Calculated properties

- Au2 Pt1 Y1 [Cmcm, #63]: r2SCAN meta-GGA shortest Au–Au bond length 2.74 angstrom, shortest Pt–Au distance 2.74 angstrom, shortest Y–Pt distance 2.90 angstrom
- Ce1 Li1 Ni4 [F$\bar{4}$3m, #216]: r2SCAN meta-GGA σ$_{abs}$/V for a small spherical nanoparticle in water at λ = 400–700 nm 15 μm²/μm³, σ$_{abs}$/V for a small spherical nanoparticle in water at λ = 700–1350 nm 4.1 μm²/μm³
- Ba1 La2 Mg9 [R$\bar{3}$m, #166]: r2SCAN meta-GGA elastic modulus c$_{11}$ 53.6 GPa, elastic modulus c$_{12}$ 22.8 GPa, elastic modulus c$_{13}$ 18.4 GPa, elastic modulus c$_{33}$ 67.7 GPa, elastic modulus c$_{44}$ 19.3 GPa, elastic modulus c$_{14}$ -0.3 GPa
- lacunar spinel AlMo$_{4}$S$_{8}$ [F$\bar{4}$3m, #216]: r2SCAN meta-GGA formation enthalpy -1.00 eV/atom
- In3 Mg1 Y4 [I4/mmm, #139]: r2SCAN meta-GGA bulk elastic modulus 58 GPa
- Bi1 Cu1 Pd1 Te3 [P2$_{1}$2$_{1}$2$_{1}$, #19]: r2SCAN+rVV10 shortest Cu–Te distance 2.52 angstrom, shortest Pd–Te distance 2.61 angstrom, shortest Bi–Te distance 3.01 angstrom
- YCrSb3 [Pbcm]: r2SCAN meta-GGA 4d-projected electron count per Y site in the occupied bands 2.2, band center ε_4d − E$_{F}$ of occupied Y states -2.89 eV, 3d-projected electron count per Cr site in the occupied bands 5.1, band center ε_3d − E$_{F}$ of occupied Cr states -2.19 eV, 5s-projected electron count per Sb site in the occupied bands 1.6, band center ε_5s − E$_{F}$ of occupied Sb states -9.60 eV
- Ca6 Cl1 I2 N3 [P$\bar{3}$m1, #164]: r2SCAN meta-GGA CBM effective mass 0.63 m_0